Computed values

Calculations on the (010) facet of Ca-Cd-Bi compound Ca₂CdBi₂ (space group No. 36) (17.5 Å thin film) with HISS yield a calculated band gap of 0.81 eV.

Calculations on the Hf-Sc-Mn-Ru compound Hf₃Sc₃Mn₂Ru₄ (space group No. 139) with PBEsol yield a calculated band gap of 0.00 eV.

Calculations on the W-Ni-Al compound WNiAl (space group No. 65) with PBEsol yield a calculated band gap of 0.00 eV.

Calculations on the (010) facet of Ti-Nb-Mo compound Ti₂NbMo₃ (space group No. 38) (6.5 Å thin film) with r²SCAN+SOC yield a calculated band gap of 0.00 eV.

With HSE06, we obtain for the (110) facet of La-Zn-In compound La₂ZnIn (space group No. 123) (13.3 Å thin film) a calculated band gap of 0.00 eV.

Calculations on the (101) facet of Zr-Au-Ag compound Zr₄AuAg (space group No. 123) (12.5 Å thin film) with r2SCAN yield a calculated band gap of 0.00 eV.

With HSE06, we obtain for the (100) facet of hafnium molybdenum germanide Hf₂Mo₃Ge₄ (space group No. 14) (12.8 Å thin film) a calculated band gap of 0.00 eV.

With HISS, we obtain for Y₂MnAsO₈ (space group No. 119) a calculated band gap of 4.09 eV.

With HSE06, we obtain for the (110) CsCl-type ThSe surface (10.2 Å thin film) a calculated band gap of 0.00 eV. In experiments on bulk ThSe (Fm-3m), the band gap is 0 eV (a metal, no gap).

Calculations on the (001) facet of barium phosphide Ba₂P (space group No. 227) (6.6 Å thin film) with PBEsol yield a calculated band gap of 0.00 eV.

Calculations on the V-Pt compound V₈Pt (space group No. 139) with optB88-vdW yield a calculated band gap of 0.00 eV.

Calculations on the (010) facet of zinc vanadium oxide ZnVO₃ (space group No. 63) (10.2 Å thin film) with HSEsol yield a calculated band gap of 3.11 eV.